DFT results

BeHg2PbS4 (P-42m) by sX-LDA -> median energy of the optical transitions 4.964 eV
Ni2Ge (#194), Pb substituting for Ge, 1 in every 12 substituted by r2SCAN meta-GGA -> substitution energy 1.9 eV